Relaxed structures from a DFT study of these cases:
- (cyclopentadienyl)trimethoxohafnium adsorbed on a full inhibitor layer of (dimethylamino)trimethylsilane (bound by SiMe3(NMe2) + H* → SiC3H9* + C2H7N; 2.5 per nm²) on amorphous HfO2 with 6.7 OH per nm²
- the reaction O-H* + HfCp(OMe)3 → O-Hf(C5H5)(OMe)2* + MeOH (HfCp(OMe)3 = (cyclopentadienyl)trimethoxohafnium) at a full inhibitor layer of (dimethylamino)trimethylsilane (bound by SiMe3(NMe2) + H* → SiC3H9* + C2H7N; 2.5 per nm²) on amorphous HfO2 with 6.7 OH per nm²
- the reaction O-[C3H9Si]* + HfCp(OMe)3 → O-Hf(C5H5)(OMe)2* + [C3H9Si]OMe (HfCp(OMe)3 = (cyclopentadienyl)trimethoxohafnium) at a full inhibitor layer of (dimethylamino)trimethylsilane (bound by SiMe3(NMe2) + H* → SiC3H9* + C2H7N; 2.5 per nm²) on amorphous HfO2 with 6.7 OH per nm²
- the reaction O-H* + HfCp(OMe)3 → O-Hf(OMe)3* + CpH (HfCp(OMe)3 = (cyclopentadienyl)trimethoxohafnium) at a full inhibitor layer of (dimethylamino)trimethylsilane (bound by SiMe3(NMe2) + H* → SiC3H9* + C2H7N; 2.5 per nm²) on amorphous HfO2 with 6.7 OH per nm²
- (cyclopentadienyl)trimethoxohafnium adsorbed on a full inhibitor layer of (dimethylamino)trimethylsilane (bound by SiMe3(NMe2) + H* → SiC3H9* + C2H7N; 2.5 per nm²), less one molecule per cell, on amorphous HfO2 with 6.7 OH per nm²
- the reaction O-H* + HfCp(OMe)3 → O-Hf(C5H5)(OMe)2* + MeOH (HfCp(OMe)3 = (cyclopentadienyl)trimethoxohafnium) at a full inhibitor layer of (dimethylamino)trimethylsilane (bound by SiMe3(NMe2) + H* → SiC3H9* + C2H7N; 2.5 per nm²), less one molecule per cell, on amorphous HfO2 with 6.7 OH per nm²
- the reaction O-H* + HfCp(OMe)3 → O-Hf(OMe)3* + CpH (HfCp(OMe)3 = (cyclopentadienyl)trimethoxohafnium) at a full inhibitor layer of (dimethylamino)trimethylsilane (bound by SiMe3(NMe2) + H* → SiC3H9* + C2H7N; 2.5 per nm²), less one molecule per cell, on amorphous HfO2 with 6.7 OH per nm²
- the reaction O-[C3H9Si]* + HfCp(OMe)3 → O-Hf(C5H5)(OMe)2* + [C3H9Si]OMe (HfCp(OMe)3 = (cyclopentadienyl)trimethoxohafnium) at a full inhibitor layer of (dimethylamino)trimethylsilane (bound by SiMe3(NMe2) + H* → SiC3H9* + C2H7N; 2.5 per nm²), less one molecule per cell, on amorphous HfO2 with 6.7 OH per nm²

They can include metastable forms and reference structures, such as a clean host or a free molecule. Learned potentials proposed many of the starting structures, and made any amorphous part.

A slab (C17H52Hf29O66Si3), relaxed in r2SCAN+rVV10 with the first 49 atoms held:
167
Lattice="11.0452 0 0 -0.3012 10.8186 0 0 0 32.5" pbc="T T F"
H 3.936 6.808 6
O 4.147 7.473 6.655
H 0.503 1.544 7.021
H 2.618 3.776 7.005
O 1.034 0.885 7.479
O 1.971 3.436 7.627
H 6.892 8.544 7.691
O 1.544 9.102 7.869
O 9.528 8.735 8.066
Hf 3.057 7.979 8.209
H 4.377 10.627 8.22
O 2.018 6.307 8.3
O 4.565 9.685 8.312
O 6.901 8.257 8.61
Hf -0.088 9.996 8.559
O 10.165 4.413 8.75
Hf 2.333 1.742 8.914
O 4.261 1.958 8.916
Hf 1.026 4.792 8.981
H 6.879 6.044 8.958
O 9.872 0.572 9.287
O 6.962 5.309 9.578
O 7.571 2.533 9.751
Hf 8.725 8.243 9.782
O 1.72 0.124 9.932
Hf 5.617 9.168 10.042
O 1.548 3.061 10.13
Hf 8.717 4.309 10.109
O 3.958 7.954 10.117
Hf 5.618 2.347 10.356
O 9.403 6.454 10.389
O 10.53 9.066 10.431
O 5.564 0.263 10.567
Hf 8.797 1.012 10.78
O 7.66 9.826 10.836
O 0.983 5.385 10.872
O 5.046 4.194 10.951
O 6.887 7.56 10.973
O 9.74 2.813 11.216
Hf 6.206 5.764 11.69
O 1.466 8.172 11.661
Hf 0.733 10.249 11.7
Hf -0.152 6.857 11.828
Hf 0.517 3.438 11.92
O 7.726 4.499 11.956
O 4.279 2.079 12.061
O 6.846 1.814 12.203
Hf 3.387 7.977 12.179
O 5.192 9.052 12.168
O 9.99 0.179 12.242
O 1.011 1.499 12.344
O 4.179 6.128 12.34
Hf 5.188 0.31 12.644
O 10.279 5.048 12.591
O 2.797 10.183 12.585
Hf 7.38 8.685 12.748
Hf 4.035 3.956 12.804
O 9.403 8.113 12.794
O 2.065 4.031 13.146
O 6.734 10.469 13.445
O 6.74 6.887 13.472
Hf 7.481 3.167 13.569
O 5.798 4.332 13.596
O 0.451 9.919 13.724
Hf 10.797 1.074 13.979
O 0.384 6.885 13.954
O -0.065 3.166 14.198
O 8.856 1.747 14.254
O 2.961 8.068 14.291
Hf 10.23 5.172 14.574
O 4.254 10.781 14.568
Hf 10.149 8.615 14.738
Hf 2.273 10.047 14.74
O 3.847 2.783 14.777
O 8.274 4.713 14.845
O 6.474 1.882 14.874
O 7.898 8.767 14.875
H 5.694 4.922 14.977
Hf 7.887 0.173 15.117
O 1.551 1.252 15.071
Hf 1.862 3.358 15.098
O 3.179 5.218 15.202
Hf 7.428 6.676 15.384
O 9.599 10.541 15.367
Hf 1.869 6.808 15.555
O 9.456 6.852 15.572
O 0.726 5.024 15.836
Hf 4.832 1.488 15.879
O 5.8 5.368 15.89
O 0.978 8.704 15.874
H 9.125 2.193 16.643
O 3.38 0.072 16.68
O 6.735 0.34 16.875
Hf 4.135 4.897 16.995
H 2.641 0.444 17.176
H 11.001 1.536 17.23
O 2.522 3.413 17.172
O 6.838 7.441 17.156
H 7.855 3.197 17.26
O 5.101 2.961 17.39
O 2.986 6.597 17.358
C 8.533 2.387 17.543
H 1.094 0.333 17.732
H 5.977 3.138 17.746
H 6.413 6.792 17.737
H 4.575 7.904 17.806
H 9.355 10.252 17.849
H 9.819 6.194 17.874
H 9.864 7.953 17.854
C 0.661 1.289 18.023
Si 7.657 0.853 18.165
H 10.727 4.167 18.222
O 0.62 7.001 18.166
H 9.216 2.776 18.295
C 10.281 7.065 18.339
H 5.952 9.372 18.361
Si 1.679 2.793 18.473
O 4.195 8.375 18.564
H 8.046 9.338 18.591
C 8.551 10.308 18.585
H 4.521 10.41 18.566
O 5.138 5.439 18.689
H 8.121 5.385 18.754
H 0.072 1.092 18.924
C 5.016 9.499 18.892
C 0.369 3.973 19.047
Hf 2.268 7.455 19.148
H -0.046 9.496 19.137
H 2.423 10.534 19.179
H 3.671 1.674 19.405
H 0.766 4.933 19.352
H 9.992 7.08 19.395
H 5.833 1.901 19.549
H 7.882 3.874 19.625
H 8.999 10.468 19.569
C 6.726 1.301 19.719
C 7.771 4.955 19.694
C 2.944 2.4 19.775
H 10.844 3.541 19.875
C 0.719 9.287 19.865
C 2.022 9.821 19.876
H 3.495 3.308 20.024
H 5.185 9.504 19.961
Si 6.008 5.449 20.077
H 6.621 7.855 20.216
H 6.446 0.433 20.313
H 7.407 1.892 20.34
O 2.562 5.906 20.292
H 8.449 5.299 20.48
H 2.498 1.995 20.686
C 6.094 7.146 20.856
C 0.613 8.377 20.945
C 2.716 9.249 20.977
H 5.104 7.544 21.089
H 5.376 3.255 21.158
H 10.786 7.794 21.202
H 3.721 9.478 21.291
H 2.114 4.256 21.429
C 5.427 4.305 21.439
C 2.067 5.346 21.478
C 1.835 8.383 21.64
H 1.023 5.627 21.655
H 6.652 7.071 21.794
H 4.464 4.593 21.855
H 6.167 4.386 22.243
H 2.659 5.674 22.339
H 2.073 7.796 22.513

A slab (C16H48Hf29O65Si3), relaxed in r2SCAN+rVV10 with the first 49 atoms held:
161
Lattice="11.0452 0 0 -0.3012 10.8186 0 0 0 32.5" pbc="T T F"
H 3.936 6.808 6
O 4.147 7.473 6.655
H 0.503 1.544 7.021
H 2.618 3.776 7.005
O 1.034 0.885 7.479
O 1.971 3.436 7.627
H 6.892 8.544 7.691
O 1.544 9.102 7.869
O 9.528 8.735 8.066
Hf 3.057 7.979 8.209
H 4.377 10.627 8.22
O 2.018 6.307 8.3
O 4.565 9.685 8.312
O 6.901 8.257 8.61
Hf -0.088 9.996 8.559
O 10.165 4.413 8.75
Hf 2.333 1.742 8.914
O 4.261 1.958 8.916
Hf 1.026 4.792 8.981
H 6.879 6.044 8.958
O 9.872 0.572 9.287
O 6.962 5.309 9.578
O 7.571 2.533 9.751
Hf 8.725 8.243 9.782
O 1.72 0.124 9.932
Hf 5.617 9.168 10.042
O 1.548 3.061 10.13
Hf 8.717 4.309 10.109
O 3.958 7.954 10.117
Hf 5.618 2.347 10.356
O 9.403 6.454 10.389
O 10.53 9.066 10.431
O 5.564 0.263 10.567
Hf 8.797 1.012 10.78
O 7.66 9.826 10.836
O 0.983 5.385 10.872
O 5.046 4.194 10.951
O 6.887 7.56 10.973
O 9.74 2.813 11.216
Hf 6.206 5.764 11.69
O 1.466 8.172 11.661
Hf 0.733 10.249 11.7
Hf -0.152 6.857 11.828
Hf 0.517 3.438 11.92
O 7.726 4.499 11.956
O 4.279 2.079 12.061
O 6.846 1.814 12.203
Hf 3.387 7.977 12.179
O 5.192 9.052 12.168
O 9.981 0.173 12.243
O 1.001 1.496 12.346
O 4.177 6.127 12.346
Hf 5.189 0.311 12.641
O 10.285 5.049 12.602
O 2.789 10.191 12.577
Hf 4.039 3.952 12.817
O 9.405 8.102 12.801
Hf 7.381 8.683 12.753
O 2.065 4.02 13.146
O 6.749 6.883 13.475
O 6.728 10.464 13.472
Hf 7.485 3.165 13.579
O 5.802 4.327 13.617
O 0.445 9.912 13.728
O 0.39 6.884 13.936
Hf 10.771 1.067 13.976
O -0.072 3.162 14.204
O 8.843 1.737 14.265
O 3 8.089 14.263
Hf 10.246 5.167 14.589
O 4.237 10.81 14.554
Hf 10.149 8.607 14.75
Hf 2.268 10.069 14.729
O 3.84 2.756 14.77
O 6.489 1.894 14.926
O 8.291 4.708 14.852
O 7.922 8.756 14.865
H 5.723 4.937 14.981
Hf 7.872 0.167 15.148
O 1.523 1.243 15.062
Hf 1.862 3.328 15.092
O 3.226 5.194 15.148
Hf 7.462 6.691 15.394
O 9.598 10.53 15.374
Hf 1.912 6.825 15.453
O 9.493 6.849 15.633
O 0.777 5.036 15.812
Hf 4.83 1.474 15.907
O 5.814 5.396 15.896
O 0.995 8.655 15.869
O 3.325 0.096 16.63
O 6.579 0.197 16.841
Hf 4.12 4.912 16.919
H 9.415 1.455 16.972
H 8.186 2.717 17.037
O 6.9 7.449 17.137
H 2.584 0.407 17.162
H 0.433 0.952 17.222
O 2.545 3.381 17.167
O 2.94 6.591 17.269
O 5.148 3.042 17.361
H 6.082 3.208 17.543
C 8.64 1.903 17.604
H 6.129 7.139 17.621
H 7.433 4.73 17.875
H 10.582 3.967 18.031
Si 7.472 0.557 18.208
C 0.856 1.147 18.207
H -0.13 8.707 18.163
H 7.838 9.006 18.266
H 3.531 9.887 18.299
H 9.246 10.066 18.264
H 9.179 2.347 18.441
H 1.513 0.313 18.467
Si 1.662 2.824 18.489
H 9.987 7.24 18.518
C 8.244 9.936 18.675
C 0.274 4.008 18.836
O 4.801 5.769 18.795
H 0.039 1.088 18.933
C 7.385 4.483 18.94
H 0.596 5.046 18.923
C 10.782 7.898 18.89
O 0.923 7.185 19.045
H 7.253 3.41 19.057
Hf 2.832 7.038 19.291
C 3.497 9.427 19.275
H 5.702 1.857 19.424
H 8.369 4.72 19.351
H 5.544 8.595 19.452
H 3.547 1.758 19.636
H 7.536 7.452 19.635
C 6.423 1.074 19.653
H 10.818 3.725 19.768
Si 6.074 5.453 19.848
H 10.451 8.329 19.844
H 8.336 9.83 19.759
C 2.829 2.538 19.899
C 4.565 8.725 19.884
H 5.872 0.218 20.048
H 1.407 9.777 19.974
H 3.358 3.445 20.182
C 2.391 9.373 20.154
H 7.078 1.439 20.45
C 7.071 6.916 20.463
O 2.619 5.568 20.561
H 2.274 2.179 20.771
H 7.886 6.448 21.027
H 5.199 3.491 21.135
H 6.597 7.634 21.126
C 4.112 8.238 21.135
C 2.769 8.638 21.296
C 5.54 4.501 21.361
H 0.734 5.681 21.403
C 1.753 5.343 21.634
H 4.668 7.635 21.835
H 1.718 4.274 21.869
H 4.741 5.007 21.903
H 6.407 4.414 22.024
H 2.129 8.392 22.131
H 2.095 5.873 22.533

A slab (C9H38Hf28O63Si3), relaxed in r2SCAN+rVV10 with the first 49 atoms held:
141
Lattice="11.0452 0 0 -0.3012 10.8186 0 0 0 30" pbc="T T F"
H 3.936 6.808 6
O 4.147 7.473 6.655
H 0.503 1.544 7.021
H 2.618 3.776 7.005
O 1.034 0.885 7.479
O 1.971 3.436 7.627
H 6.892 8.544 7.691
O 1.544 9.102 7.87
O 9.528 8.735 8.066
Hf 3.057 7.979 8.209
H 4.377 10.627 8.22
O 2.018 6.307 8.3
O 4.565 9.685 8.312
O 6.901 8.257 8.61
Hf -0.088 9.996 8.559
O 10.165 4.413 8.75
Hf 2.333 1.742 8.914
O 4.261 1.958 8.916
Hf 1.026 4.792 8.981
H 6.879 6.044 8.958
O 9.872 0.572 9.287
O 6.962 5.309 9.578
O 7.571 2.533 9.751
Hf 8.725 8.243 9.782
O 1.72 0.124 9.932
Hf 5.617 9.168 10.042
O 1.548 3.061 10.13
Hf 8.717 4.309 10.109
O 3.958 7.954 10.117
Hf 5.618 2.347 10.356
O 9.403 6.454 10.389
O 10.53 9.066 10.431
O 5.564 0.263 10.567
Hf 8.797 1.012 10.78
O 7.66 9.826 10.836
O 0.983 5.385 10.872
O 5.046 4.194 10.951
O 6.887 7.56 10.973
O 9.74 2.813 11.216
Hf 6.206 5.764 11.69
O 1.466 8.172 11.661
Hf 0.733 10.249 11.7
Hf -0.152 6.857 11.828
Hf 0.517 3.438 11.92
O 7.726 4.499 11.956
O 4.279 2.079 12.061
O 6.846 1.814 12.203
Hf 3.387 7.977 12.179
O 5.192 9.052 12.168
O 9.961 0.181 12.265
O 0.993 1.492 12.349
O 4.172 6.122 12.345
Hf 5.175 0.304 12.643
O 10.288 5.045 12.597
O 2.785 10.195 12.567
Hf 4.037 3.957 12.81
O 9.404 8.103 12.798
Hf 7.379 8.695 12.752
O 2.068 4.003 13.154
O 6.738 6.892 13.468
O 6.707 10.463 13.493
Hf 7.49 3.145 13.582
O 5.809 4.311 13.587
O 0.44 9.914 13.733
O 0.383 6.883 13.922
Hf 10.778 1.069 13.994
O -0.067 3.162 14.206
O 2.995 8.108 14.244
O 8.85 1.739 14.311
O 4.497 0.022 14.555
Hf 10.236 5.16 14.582
O 8.294 4.695 14.828
Hf 10.137 8.611 14.752
Hf 2.249 10.082 14.759
O 6.483 1.886 14.939
O 3.863 2.802 14.854
H 5.764 4.862 14.928
O 7.934 8.764 14.859
O 1.545 1.241 15.081
Hf 1.862 3.344 15.111
O 3.215 5.235 15.132
Hf 7.89 0.149 15.169
Hf 7.442 6.663 15.373
Hf 1.899 6.828 15.382
O 9.611 10.533 15.398
O 9.479 6.842 15.625
O 0.761 5.044 15.817
Hf 4.845 1.455 15.932
O 5.86 5.299 15.854
O 0.988 8.646 15.87
O 3.376 0.001 16.683
O 6.653 0.217 16.848
Hf 4.18 4.862 16.895
O 6.75 7.488 17.025
O 2.54 3.454 17.168
O 2.922 6.593 17.215
H -0.003 1.623 17.27
H 2.74 0.151 17.389
H 10.375 3.27 17.402
O 5.106 2.958 17.45
H 6.114 7.014 17.578
H 6.008 3.047 17.779
C 10.956 2.501 17.918
H 8.328 8.773 17.939
H 3.034 7.131 18.003
H 7.637 4.139 18.087
H 9.128 10.357 18.095
Si 6.687 10.584 18.424
Si 1.582 3.115 18.489
O 5.01 5.672 18.545
C 8.335 9.713 18.489
H 8.238 5.707 18.577
H 5.077 8.701 18.598
H 10.381 2.195 18.799
C 7.729 4.811 18.945
H 0.907 5.443 18.919
H 4.322 10.259 18.947
H 7.952 1.981 18.987
C 5.222 9.658 19.1
H 2.005 0.766 19.247
H 3.481 1.744 19.335
C 7.21 1.318 19.44
C 2.4 1.757 19.493
C 1.401 4.664 19.504
H 8.591 9.497 19.532
H 6.286 1.879 19.578
H 8.389 4.331 19.672
Si 6.103 5.349 19.726
H 2.372 5.047 19.831
H 6.955 7.643 20.111
H 5.329 9.481 20.172
H 7.579 1.059 20.437
H 4.871 3.269 20.355
H 0.802 4.474 20.399
H 2.227 1.903 20.562
C 6.5 6.869 20.731
C 5.359 4.085 20.889
H 5.611 7.287 21.207
H 4.597 4.571 21.505
H 7.212 6.612 21.521
H 6.102 3.652 21.562

A slab (C17H52Hf29O66Si3), relaxed in r2SCAN+rVV10 with the first 49 atoms held:
167
Lattice="11.0452 0 0 -0.3012 10.8186 0 0 0 32.5" pbc="T T F"
H 3.936 6.808 6
O 4.147 7.473 6.655
H 0.503 1.544 7.021
H 2.618 3.776 7.005
O 1.034 0.885 7.479
O 1.971 3.436 7.627
H 6.892 8.544 7.691
O 1.544 9.102 7.869
O 9.528 8.735 8.066
Hf 3.057 7.979 8.209
H 4.377 10.627 8.22
O 2.018 6.307 8.3
O 4.565 9.685 8.312
O 6.901 8.257 8.61
Hf -0.088 9.996 8.559
O 10.165 4.413 8.75
Hf 2.333 1.742 8.914
O 4.261 1.958 8.916
Hf 1.026 4.792 8.981
H 6.879 6.044 8.958
O 9.872 0.572 9.287
O 6.962 5.309 9.578
O 7.571 2.533 9.751
Hf 8.725 8.243 9.782
O 1.72 0.124 9.932
Hf 5.617 9.168 10.042
O 1.548 3.061 10.13
Hf 8.717 4.309 10.109
O 3.958 7.954 10.117
Hf 5.618 2.347 10.356
O 9.403 6.454 10.389
O 10.53 9.066 10.431
O 5.564 0.263 10.567
Hf 8.797 1.012 10.78
O 7.66 9.826 10.836
O 0.983 5.385 10.872
O 5.046 4.194 10.951
O 6.887 7.56 10.973
O 9.74 2.813 11.216
Hf 6.206 5.764 11.69
O 1.466 8.172 11.661
Hf 0.733 10.249 11.7
Hf -0.152 6.857 11.828
Hf 0.517 3.438 11.92
O 7.726 4.499 11.956
O 4.279 2.079 12.061
O 6.846 1.814 12.203
Hf 3.387 7.977 12.179
O 5.192 9.052 12.168
O 9.967 0.184 12.258
O 0.997 1.499 12.345
O 4.177 6.13 12.349
Hf 5.185 0.311 12.642
O 10.285 5.052 12.604
O 2.786 10.188 12.581
Hf 7.382 8.7 12.744
Hf 4.032 3.948 12.806
O 9.406 8.106 12.782
O 2.059 4.073 13.16
O 6.738 6.897 13.47
O 6.724 10.481 13.464
Hf 7.469 3.17 13.586
O 5.792 4.329 13.599
O 0.436 9.913 13.722
Hf 10.77 1.074 13.991
O 0.382 6.89 13.955
O -0.066 3.165 14.21
O 8.836 1.743 14.322
O 2.989 8.066 14.267
Hf 10.225 5.171 14.591
O 4.241 10.79 14.565
O 3.822 2.747 14.711
Hf 10.134 8.608 14.729
Hf 2.258 10.065 14.723
O 8.276 4.696 14.839
O 7.929 8.781 14.831
O 6.473 1.898 14.93
O 1.538 1.235 15.047
Hf 1.869 3.357 15.108
H 5.628 4.924 15.067
Hf 7.86 0.152 15.153
O 3.221 5.158 15.319
Hf 7.388 6.681 15.374
O 9.592 10.534 15.387
Hf 1.91 6.804 15.473
O 9.436 6.86 15.594
O 0.743 5.035 15.835
Hf 4.796 1.505 15.873
O 1.008 8.682 15.872
O 5.784 5.36 15.957
O 3.305 0.144 16.65
O 6.573 0.249 16.871
O 6.651 7.695 16.925
H 2.54 0.594 17.026
H 10.723 1.748 17.245
H 8.625 2.347 17.18
O 2.495 3.302 17.183
Hf 4.12 4.942 17.17
H 0.796 0.433 17.271
H 8.059 4.733 17.347
O 2.922 6.656 17.33
O 5.094 2.994 17.424
H 6.042 3.172 17.475
H 6.121 7.144 17.523
H 4.027 8.566 17.646
H 9.714 7.866 17.72
C 0.467 1.295 17.85
H 9.15 10.145 17.779
H 8.597 6.326 17.877
C 8.212 2.144 18.174
C 8.307 5.337 18.222
H 1.701 9.785 18.245
Si 7.361 0.493 18.307
O 0.42 6.972 18.257
H 7.878 9.025 18.266
Si 1.658 2.621 18.448
H 7.551 2.969 18.419
C 10.433 7.878 18.537
H 4.353 10.022 18.484
C 8.334 9.993 18.488
O 5.495 5.706 18.576
H -0.233 8.901 18.623
C 3.831 9.059 18.597
H 0.198 4.6 18.703
H 9.19 4.891 18.681
H -0.021 0.917 18.756
H 9.033 2.21 18.888
C 2.414 9.381 18.943
H 3.292 0.918 19.141
Hf 2.092 6.793 19.198
O 3.067 4.99 19.285
C 0.492 3.769 19.35
Si 6.88 5.511 19.409
H 9.912 7.618 19.467
H 8.762 9.983 19.494
C 2.841 1.784 19.621
H 10.624 3.233 19.619
H 5.383 1.067 19.768
C 4.345 8.393 19.819
C 6.316 0.51 19.855
H 3.653 2.429 19.94
H 5.326 7.958 19.892
H 7.437 7.901 20.056
H 6.369 3.161 20.242
H 5.793 10.328 20.222
H 0.916 4.176 20.265
C 2.214 9.122 20.264
H 2.314 1.428 20.512
H 4.467 4.059 20.472
H 6.919 1.004 20.624
C 6.868 4.055 20.612
C 3.632 4.745 20.561
C 7.308 6.941 20.558
H 7.905 3.78 20.834
C 3.417 8.487 20.808
H 1.311 9.313 20.827
H 4.017 5.664 21.02
O 1.268 6.554 20.953
H 8.269 6.693 21.022
H 2.878 4.316 21.23
H 6.591 7.062 21.376
H 6.397 4.333 21.558
H 10.607 5.679 21.683
H 3.519 8.149 21.83
C 0.443 6.236 22.024
H 0.094 7.144 22.53
H 0.972 5.619 22.761

A slab (C12H46Hf29O66Si3), relaxed in r2SCAN+rVV10 with the first 49 atoms held:
156
Lattice="11.0452 0 0 -0.3012 10.8186 0 0 0 32.5" pbc="T T F"
H 3.936 6.808 6
O 4.147 7.473 6.655
H 0.503 1.544 7.021
H 2.618 3.776 7.005
O 1.034 0.885 7.479
O 1.971 3.436 7.627
H 6.892 8.544 7.691
O 1.544 9.102 7.869
O 9.528 8.735 8.066
Hf 3.057 7.979 8.209
H 4.377 10.627 8.22
O 2.018 6.307 8.3
O 4.565 9.685 8.312
O 6.901 8.257 8.61
Hf -0.088 9.996 8.559
O 10.165 4.413 8.75
Hf 2.333 1.742 8.914
O 4.261 1.958 8.916
Hf 1.026 4.792 8.981
H 6.879 6.044 8.958
O 9.872 0.572 9.287
O 6.962 5.309 9.578
O 7.571 2.533 9.751
Hf 8.725 8.243 9.782
O 1.72 0.124 9.932
Hf 5.617 9.168 10.042
O 1.548 3.061 10.13
Hf 8.717 4.309 10.109
O 3.958 7.954 10.117
Hf 5.618 2.347 10.356
O 9.403 6.454 10.389
O 10.53 9.066 10.431
O 5.564 0.263 10.567
Hf 8.797 1.012 10.78
O 7.66 9.826 10.836
O 0.983 5.385 10.872
O 5.046 4.194 10.951
O 6.887 7.56 10.973
O 9.74 2.813 11.216
Hf 6.206 5.764 11.69
O 1.466 8.172 11.661
Hf 0.733 10.249 11.7
Hf -0.152 6.857 11.828
Hf 0.517 3.438 11.92
O 7.726 4.499 11.956
O 4.279 2.079 12.061
O 6.846 1.814 12.203
Hf 3.387 7.977 12.179
O 5.192 9.052 12.168
O 9.947 0.169 12.274
O 0.98 1.478 12.338
O 4.176 6.118 12.34
Hf 5.167 0.308 12.638
O 10.293 5.039 12.6
O 2.79 10.176 12.561
Hf 7.386 8.71 12.742
Hf 4.043 3.975 12.815
O 9.408 8.1 12.78
O 2.08 3.926 13.147
O 6.75 6.899 13.466
O 6.683 10.46 13.504
Hf 7.486 3.139 13.592
O 5.81 4.314 13.608
O 0.452 9.908 13.734
O 0.367 6.884 13.926
Hf 10.785 1.057 13.991
O -0.074 3.145 14.209
O 8.854 1.729 14.302
O 3.011 8.108 14.253
O 4.447 0.129 14.529
Hf 10.221 5.159 14.584
Hf 10.148 8.604 14.741
O 8.282 4.691 14.832
O 7.967 8.783 14.824
Hf 2.263 10.076 14.771
H 5.794 4.875 14.943
O 6.49 1.885 14.952
O 3.891 2.856 15.015
O 3.221 5.22 15.012
O 1.588 1.224 15.061
Hf 1.854 3.313 15.114
Hf 7.9 0.15 15.159
Hf 7.413 6.706 15.362
Hf 1.906 6.813 15.392
O 9.625 10.535 15.399
O 9.454 6.848 15.627
O 0.761 5.026 15.791
O 5.857 5.333 15.869
O 0.999 8.634 15.869
Hf 4.884 1.428 16.006
O 3.194 10.736 16.746
Hf 4.115 4.812 16.776
O 6.541 7.74 16.817
O 6.719 0.286 16.889
O 2.473 3.463 17.193
O 2.864 6.469 17.184
H 10.977 1.453 17.365
H 5.871 7.327 17.37
O 5.135 2.994 17.485
H 3.244 10.171 17.533
H 8.672 2.405 17.628
H 1.407 0.555 17.676
H 7.613 4.764 17.733
H 6.046 3.127 17.772
H 9.305 10.101 17.846
H 10.63 6.793 17.981
C 0.739 1.311 18.088
H 10.658 4.338 18.216
H 8.053 8.882 18.154
H 8.045 6.396 18.258
H -0.238 8.52 18.337
Si 7.446 0.341 18.394
Si 1.608 2.903 18.515
C 8.451 9.846 18.478
C 8.27 2.014 18.57
C 7.706 5.417 18.605
O 4.816 5.794 18.578
C -0.173 7.518 18.767
H 0.28 0.915 19.001
H 7.598 2.767 18.985
C 0.304 4.122 19.033
Hf 3 7.051 19.131
H 8.5 5.004 19.234
H 9.111 1.946 19.265
O 1.108 7.296 19.278
O 3.464 8.961 19.259
H 0.712 5.072 19.382
H 8.823 9.751 19.502
H 5.422 0.953 19.638
H 3.606 1.972 19.645
Si 6.133 5.631 19.605
H 10.124 7.421 19.564
H 5.353 10.023 19.636
C 6.17 0.16 19.716
H 2.193 10.545 19.652
C 2.808 2.664 19.913
H 10.773 3.69 19.858
H 6.473 8.065 19.901
H 3.265 3.617 20.19
C 2.792 9.804 20.188
H 5.691 3.259 20.273
C 6.325 7.214 20.569
H 6.628 0.237 20.706
H 2.297 2.27 20.796
C 5.918 4.199 20.777
O 3.135 6.104 20.845
H 2.119 9.233 20.838
H 3.518 10.328 20.815
H 7.214 7.143 21.204
H 5.47 7.42 21.217
H 6.837 4.058 21.353
H 5.105 4.406 21.475
H 1.296 6.185 21.785
C 2.317 5.817 21.944
H 2.269 4.735 22.116
H 2.716 6.285 22.852
